DFT results

formula	space group	system	theory	remark	result
amorphous In-Ga-Zn oxide (In:Ga:Zn = 1:3:6)	-	Zn atom (bonded to 4 O; 2.71 Å from the defect) at interstitial H (charge -1; as a hydroxyl; nearest metals Zn at 2.4 Å, Zn at 2.4 Å, In at 2.6 Å, Zn at 2.7 Å and Zn at 2.7 Å)	LAK on r²SCAN geometries	such values missed their lab check; a learned potential made the glass; metals trap two of the electrons, and in HSE06 such forms are almost never as stable as charge +1	⁶⁷Zn C_Q -11.9 MHz
InGaZnO4 with an amorphous structure	-	O atom (neighbours Ga at 2.04 Å (which has 5 O), In at 2.08 Å (5 O), In at 2.09 Å (5 O), Zn at 2.26 Å (5 O); 2.48 Å from the defect) at interstitial H (charge -1; as H on metal; nearest metals Zn at 1.6 Å, Ga at 1.8 Å, Ga at 2.7 Å, In at 3.1 Å and Ga at 3.3 Å)	LAK on r²SCAN geometries	such values missed their lab check; a learned potential made the glass; usually not the lowest form at this charge	oxygen-17 quadrupolar coupling C_Q 3.56 MHz; electric-field-gradient (EFG) asymmetry η 0.11
antipolar orthorhombic (Pbca) Hf0.5Zr0.5O2 with Ga on 6.25% of the cation sites and Ta on 6.25% of the cation sites	-	stress-free, one quasi-random Hf14Zr14Ga2Ta2O64 cell	LDA	not checked against measurements	relative energy (polar Pca2_1 phase = 0) -2.7 meV per formula unit
amorphous Al2O3 with 7.2 OH per nm²	-	reaction BuNH2 → C4H10N* + H* (by N-H scission; BuNH2 = butylamine), 1.11 nm² cell, gas at 10 Pa	transition-state theory on optB88-vdW//r²SCAN+rVV10	r2SCAN+rVV10 missed its lab check on sticking probabilities; one patch of a glass that a learned potential made; the slab has a lower form; with estimated vibrations	log k (base 10, k in s⁻¹) for the surface reaction from the adsorbed state at 250 °C 0.9
Ru2Al3	I4/mmm, no. 139	interstitial O diffusion, O adjacent to 4 Al and 2 Ru at the highest saddle for diffusion parallel to the (001) plane	r²SCAN	rough, from a coarse k-mesh	trace of the relaxation volume tensor 7.7 Å³
an N dangling bond (backed by two Al and one Ga) near the interface of Si3N4 on the polar faces of Al0.25Ga0.75N	-	0.8 Å into the Al0.25Ga0.75N from interface 2, the N face, (000-1), of Al0.25Ga0.75N against Si3N4, total charge 0, reaction: N-H + H′2 → N-H′ + HH′	r²SCAN+rVV10	one path at one site in one model; an end point may not be fully relaxed; not checked against measurements	initial state (IS) energy with the noninteracting neutral passivated defect and H2 gas molecule as the reference 0.24 eV
Ti(OiPr)4 adsorbed on bare Ir(111)	-	molecular adsorbate, areal density 0.63 nm⁻²	vdW-DF2	the same calculation in r2SCAN+rVV10 missed its lab check	adsorption energy E_ads (negative = exothermic) -1.32 eV
SiClI3 adsorbed on the Ni/Si-terminated NiSi(111) surface	-	-	detailed balance with unit sticking on r²SCAN+rVV10//rev-vdW-DF2	the same calculation in rev-vdW-DF2 missed its lab check on binding energies	base-10 logarithm of the desorption rate constant in s⁻¹ at 200 °C 9.4; base-10 logarithm of the desorption rate constant in s⁻¹ at 300 °C 10.7; base-10 logarithm of the desorption rate constant in s⁻¹ at 400 °C 11.6